DFT results

ZnNiGaO4 (C2/c)
functional: HSE06 hybrid DFT
maximum absolute local magnetic moment on Ni (atomic-sphere integration): 0.90 μB
maximum absolute local magnetic moment on O (atomic-sphere integration): 0.10 μB

nickel palladium antimonide NiPdSb (P4/nmm, No. 129)
functional: r2SCAN meta-GGA
shortest Ni–Sb distance: 2.57 Å
shortest Pd–Sb distance: 2.69 Å